Calculated properties

DFT (PBEsol) gives VFe2Pd6 (space group Fmmm, #69) (remark: doubtful) a bulk modulus of 195 GPa.
SevenNet-0+D3(BJ) (machine-learned potential) predicts that GaSeF (space group C2/m, #12) (remark: doubtful: the cell is unstable against strain in DFT) has a bulk modulus of 18 GPa.